First-principles data

rubidium hydride (RbH5) (C2/m, no. 12)
functional: r2SCAN
formation energy: -0.03 eV/atom

hafnium gold nitride (Hf3AuN) (Pm-3m, no. 221)
functional: r2SCAN
formation energy: -1.01 eV/atom

MgZnIn (P63/mmc)
functional: r2SCAN
formation energy: -0.04 eV/atom

Co2FeRhSe6 (R3)
functional: r2SCAN
formation energy: -0.31 eV/atom

RaMnPoO6 (P312)
functional: r2SCAN
formation energy: -1.76 eV/atom

Ce-Pt-Be compound CePt3Be2 (P6/mmm, no. 191)
functional: r2SCAN
formation energy: -1.00 eV/atom

barium cobalt nickel arsenide (BaCoNiAs2) (I-4m2, no. 119)
functional: r2SCAN
formation energy: -0.70 eV/atom

LaYAgAu (Amm2)
functional: r2SCAN
formation energy: -0.58 eV/atom

mercury indium selenide (Hg2InSe) (C2/m, no. 12)
functional: r2SCAN+rVV10
formation energy: -0.26 eV/atom

rubidium silver chromium sulfide (Rb2AgCrS4) (Fddd, no. 70)
functional: r2SCAN+rVV10
formation energy: -0.90 eV/atom

Pd5PtZn6 (Immm)
functional: r2SCAN
formation energy: -0.60 eV/atom

francium potassium copper arsenide (FrK2Cu3As2) (R-3m, no. 166)
functional: r2SCAN+rVV10
formation energy: -0.37 eV/atom